Calculated properties

- GaY4AsS2 (P2/m, No. 10): r2SCAN bare conduction-electron plasma energy Ep 2.60 eV, smallest eigenvalue of the unscreened plasma frequency tensor 2.49 eV, lowest plasmon frequency 16.35 eV, solar-weighted absorptance of an optically thick sample 58 %, visible transmittance T_vis at a film thickness of 10 nm 46 %, width of the photon-energy range with hyperbolic dispersion 0.00 eV